r2SCAN meta-GGA gives a Ga atom (bonded to 4 O at 1.82 to 1.91 Å) in Ga2O3 in the amorphous phase (pristine, quenched model 8) (remark: such values missed their lab check; a learned potential made the glass) a quadrupole coupling C_Q of ⁷¹Ga of 25.3 MHz and a field-gradient asymmetry η of 0.86.